Calculated properties

MoW₂Fe₃Ge₂ (molybdenum tungsten iron germanide) (Pmmm, #47) was studied in PBE (remark: doubtful: the cell and its end members may not have kept one structure), where its energy of mixing from Mo3Fe3Ge2 and W3Fe3Ge2 in the Pmmm structure equals 18.62 meV/atom.